Computed values

1. cubic LaNi$_4$Ag (F-43m, #216): DFT (LDA) heat of formation -0.2 eV atom⁻¹